DFT results

When Zr(NEtMe)4 adsorbed on α-cristobalite SiO2(101) with 4.9 Si-CH3 per nm² (non-dissociative adsorption, θ = 0.61 nm⁻²) is calculated with r2SCAN+rVV10, the nearest nonbonded approach of adsorbate Zr to surface H is 3.42 angstrom, the largest Δr(Zr–N) upon adsorption is -0.018 angstrom and the largest Δr(C–H) upon adsorption is 0.011 angstrom.